r2SCAN+rVV10 predicts that a Cl atom (bonded to Al, and to Al of the surface; one of 3 alike) of intact adsorbed AlCl3 on Al$_2$O$_3$(0001) (α phase, clean surface) (at a coverage of 0.73/nm²) has a bond length Cl-Al of 2.39 Å, a bond length Cl-Al (to the surface) of 2.25 Å and a height above the adsorbate-free surface's top heavy atom of 2.4 Å.
r2SCAN with semicore states predicts that a Zn atom (bonded to 4 O at 1.94 to 2.12 Å) in a-InGaZnO$_4$ (cooling rate 3 K/ps) (undefected host, quenched structure no. 1) (remark: such values missed their lab check; a learned potential made the glass) has a quadrupole coupling C_Q of ⁶⁷Zn of 16.4 MHz.